Calculated properties

- 3-layer stack of α-In2Se3 (fourfold side down) in AbBcA CbBaC AbBcA stacking, registry given bottom first, anions in caps: optB86b-vdW (remark: not checked against measurements; rough, as the gap is nearly or fully closed; sensitive to the choice of valence shells) interlayer binding energy E_b per interface 20.61 meV/Å^2